α-cristobalite SiO2(101) with 4.9 single silanols per nm², Si atom (in C2H7Si; bonded to H and 2 C, and to O of the surface) of the adsorbed product of the step O-SiMe2(NMe2)* → O-SiHMe2* + MeN=CH2 (earlier: SiMe2(NMe2)2 binds at O-H and loses NMe2 as HNMe2), coverage 0.61 per nm²
functional: PBEsol ΔSCF on r²SCAN+rVV10 geometries
remark: not checked against measurements; the product may have lower forms
core-level Si 2p3/2 binding-energy shift (relative to Si bonded to 2 N and 2 C in gaseous SiMe2(NMe2)2): 0.83 eV